Computed values

Within HSE06 without dispersion (on r²SCAN+rVV10's structures), HfSe₃ (hafnium triselenide) (P2₁/m, No. 11) (scheme: MBD-FI, parts: layers) is found to have an exfoliation energy (HSE06, no vdW correction) of -1.5 meV/Å².